{"formula": "hydrogenated amorphous silicon, with 10% H (modelled as H12Si108)", "case": "reaction Si-H + CH3OH → Si-OCH3 + H2 of one molecule with one Si-H bond, at one 1.5 Å bond picked for a low transition state, with the attacked Si bonded to H at 1.50, Si at 2.32, Si at 2.36 and Si at 2.37 Å, and the leaving H to 1 Si, in the product", "xc": "r2SCAN+rVV10", "remark": "a learned potential made the glass", "distance from the molecule-derived O to the attacked Si site [Å]": 1.66}
{"formula": "a-InGaO (In:Ga = 1:1)", "case": "O atom (neighbours Ga at 1.79 Å (which has 4 O), Ga at 1.89 Å (3 O), Ga at 2.00 Å (5 O); 2.77 Å from the defect) at an O vacancy with one H 3.0 Å away (charge +1; as H on metal; the missing O was bonded to 2 In and 2 Ga; the metals nearest to the vacant site are In at 2.2 Å, Ga at 2.4 Å, Ga at 2.4 Å, In at 2.8 Å and Ga at 3.4 Å)", "xc": "r2SCAN ΔSCF", "remark": "not checked against measurements; a learned potential made the glass; without the cell's charged background, about 0.2 eV higher per unit of positive charge", "O 1s core-level binding energy shift relative to the O average in the defect-free film [eV]": 0.49}
{"formula": "a-GaZnO (Ga:Zn = 1:1)", "case": "Zn atom (bonded to 4 O; 3.85 Å from the defect) at an O vacancy holding one H (charge -1; as H on metal; the missing O was bonded to 2 Ga and 1 Zn; nearest metals Ga at 1.4 Å, Ga at 2.0 Å, Zn at 2.0 Å, Ga at 3.3 Å and Ga at 3.5 Å)", "xc": "HSE06 on r2SCAN geometries", "remark": "such values missed their lab check; a learned potential made the glass; metals trap two of the electrons; includes a lasting rearrangement of the glass", "⁶⁷Zn NMR quadrupolar coupling parameter C_Q [MHz]": -30.1}
{"formula": "Ti4 cluster on Ag(111)", "case": "adsorbed without reacting with the surface", "xc": "RPBE", "remark": "the same calculation in r2SCAN+rVV10 missed its lab check", "flat-lying to heaped or upright conversion energy [eV]": 0.02}
{"formula": "a-GaZnO (Ga:Zn = 2:1)", "case": "O atom (bonded to 3 Ga; 2.84 Å from the defect) at an O vacancy (charge +2; the missing O was bonded to 2 Ga and 1 Zn; nearest metals Zn at 1.9 Å, Ga at 2.5 Å, Ga at 2.8 Å, Ga at 2.8 Å and Ga at 3.2 Å)", "xc": "LAK on r2SCAN geometries", "remark": "such values missed their lab check; a learned potential made the glass", "¹⁷O QCC (C_Q) [MHz]": 5.70}
{"formula": "intermediate in the aqueous cleavage of the Si-O bond of Si(OSiH3)(CH3)2-OSiH3 (a cluster model of a low-k organosilicate) by F⁻ with NH4⁺", "case": "3 further explicit waters, etchant at 1 mol/L, its parts already together, associative path; at this point: adduct", "xc": "B3LYP-D4/C-PCM", "Si(central)–O(leaving) bond length [Å]": 1.793, "length of the new Si-F bond [Å]": 1.923, "∠(new ligand–central atom–leaving group) [degrees]": 173}
{"formula": "interstitial Ag in phosphosilicate glass, one P to every eight Si", "case": "charge state q = 0, lowest-energy site per supercell, averaged over supercells", "xc": "DFT (r2SCAN)", "remark": "not checked against measurements; the glass is a bond-switching model", "dissolution energy relative to bulk Ag [eV]": 2.62, "solution energy (atomic Ag reference) [eV]": -0.25}
{"formula": "GaN(10-10), with one F on each top Ga and one H on each top N", "case": "Si atom (in C3H9Si; bonded to 3 C, and to F of the surface) of reacted SiMe3Cl (split into C3H9FSi (with F from the slab, with no bond to the surface) and Cl (on Ga)), adsorption density 1.01 nm⁻²", "xc": "r2SCAN ΔSCF on r2SCAN+rVV10 geometries", "remark": "not checked against measurements; other products may be lower", "Si 2p3/2 BE shift referenced to Si attached to 3 C and one Cl in chlorotrimethylsilane vapor [eV]": 0.09, "initial-state Si 2p3/2 chemical shift relative to Si bonded to 3 C and Cl in gaseous chlorotrimethylsilane (SiMe3Cl) [eV]": 0.76, "relaxation contribution to the Si 2p3/2 BE shift relative to Si bonded to 3 C and Cl in the free SiMe3Cl molecule [eV]": -0.67}